DFT results

At the r2SCAN with spin–orbit coupling level, Zn2CaAs2 (P-3m1) (remark: The undoped crystal's own electrons and holes change the coefficient by 10 μV/K or more up to 10¹⁸ per cm³ at 900 K, and the second set's often at heavier doping and lower temperature too. Those values hang on the gap, and on giving electrons and holes the same relaxation time. r2SCAN usually makes a gap too narrow. HSE06 gives these bands a gap of 1.18 eV) shows a undoped Seebeck coefficient with scattering by density of states (600 K) of -132 μV/K and a undoped Seebeck coefficient with scattering by density of states (900 K) of -66 μV/K.
At the r²SCAN level, Ga5P3Se3 (Pmm2) (at 300 K) shows a frequency below which heat is carried in 100 nm grains (50%) of 71 cm-1 and a frequency below which heat is carried in 100 nm grains (90%) of 142 cm-1.
At the r2SCAN with spin–orbit coupling level, electron transport in olivine-type Mg2GeS4 shows a Seebeck coefficient at 900 K (doping 1e+18 per cm³) of -649 μV/K, a Seebeck coefficient at 900 K (doping 1e+19 per cm³) of -451 μV/K, a Seebeck coefficient at 900 K (doping 1e+20 per cm³) of -258 μV/K and a Seebeck coefficient at 900 K (doping 1e+21 per cm³) of -89 μV/K.
At the r²SCAN level, IrP2 (P21/c) shows an electronic permittivity of 15.0, an ionic permittivity of 5.25, a refractive index of 3.88, a birefringence of 0.164, a reflectance below the gap of 0.348 and an electronic polarisability of 9.01 Å³ per formula unit.
According to r2SCAN with spin–orbit coupling, p-type conduction in fergusonite NbLaO4 has a highest power factor over relaxation time (300 K) of 16 ×10¹⁰ W/(m K² s), a highest power factor over relaxation time (600 K) of 27 ×10¹⁰ W/(m K² s) and a highest power factor over relaxation time (900 K) of 32 ×10¹⁰ W/(m K² s).
According to r2SCAN and r2SCAN+rVV10, AlCd2AgTe4 (I-42m) has a highest polar longitudinal frequency of 316 cm-1.
At the r2SCAN+U level, WV2O6 (P42/mnm) shows a rms displacement along one axis at 298 K (V) of 0.062 Å, a rms displacement along one axis at 298 K (W) of 0.059 Å and a rms displacement along one axis at 298 K (O) of 0.074 Å.
At the r²SCAN level, Cu2TiP2 (P-3m1) shows an electron phonon coupling lambda of 0.13, a three lowest branches share of lambda of 17 %, a superconducting temperature of 0.00 K, a superconducting temperature anisotropic of 0.00 K, a Sommerfeld coefficient with phonon enhancement of 2.3 mJ/(K² mol of formula units) and a states of both spins at Fermi level of 0.18 per eV per atom.
According to HSE06 with spin–orbit coupling, p-type conduction in As2Se2S (C2/m) has a Seebeck coefficient at 900 K (doping 1e+18 per cm³) of 681 μV/K, a Seebeck coefficient at 900 K (doping 1e+19 per cm³) of 497 μV/K, a Seebeck coefficient at 900 K (doping 1e+20 per cm³) of 303 μV/K and a Seebeck coefficient at 900 K (doping 1e+21 per cm³) of 131 μV/K.
At the r2SCAN+rVV10 level, BaSrSiS4 (P21/m) shows a mean on site force constant (Ba) of 63 N/m, a mean on site force constant (Sr) of 74 N/m, a mean on site force constant (Si) of 322 N/m and a mean on site force constant (S) of 131 N/m.
According to HSE06 with spin–orbit coupling, electron transport in Al4CON2 (I-42m) has a Seebeck coefficient at 300 K (doping 1e+18 per cm³) of -375 μV/K, a Seebeck coefficient at 300 K (doping 1e+19 per cm³) of -187 μV/K and a Seebeck coefficient at 300 K (doping 1e+20 per cm³) of -55 μV/K.
At the r2SCAN with spin–orbit coupling level, p-type conduction in Ag2GeSe2S (Cmc21) (remark: The undoped crystal's own electrons and holes change the coefficient by 10 μV/K or more up to 10¹⁸ per cm³ at 600 K and up to 10¹⁹ at 900 K, and the second set's often at heavier doping and lower temperature too. Those values, of which some even have their sign reversed, hang on the gap, and on giving electrons and holes the same relaxation time. r2SCAN usually makes a gap too narrow. HSE06 gives these bands a gap of 1.05 eV) shows a highest power factor over relaxation time (300 K) of 5.5 ×10¹⁰ W/(m K² s), a highest power factor over relaxation time (600 K) of 21 ×10¹⁰ W/(m K² s) and a highest power factor over relaxation time (900 K) of 35 ×10¹⁰ W/(m K² s).